Simulation summary

According to r2SCAN+rVV10, C28H22Cl2CuN6O2S2 (P-1, No. 2) has a mean Bader basin volume (Cu) of 12.9 Å³, a mean Bader basin volume (C) of 9.7 Å³, a mean Bader basin volume (O) of 16.1 Å³, a mean Bader basin volume (N) of 12.8 Å³, a mean Bader basin volume (H) of 6.4 Å³ and a mean Bader basin volume (S) of 20.5 Å³.
According to DFT-r2SCAN, TaPd2Au (Pmmm, No. 47) has a reflectance (450 nm) of 51 %, a reflectance (550 nm) of 54 %, a reflectance (633 nm) of 51 % and a reflectance (650 nm) of 50 %.